With r²SCAN+SOC, we obtain for TaPt in Cmcm ((010) in-plane biaxial strain of +1.5%) an electronic density of states near the Fermi level (within about 0.2 eV) of 0.736 states/eV per atom, an average vF of 3.244 10⁵ m/s, an E_strain of 8.701 meV/atom and a mean in-plane stress (negative in compression) of 5.670 GPa.

Calculations on AuCd4 in I4/mmm with r2SCAN yield an electronic density of states near the Fermi level (within about 0.2 eV) of 0.282 states/eV per atom.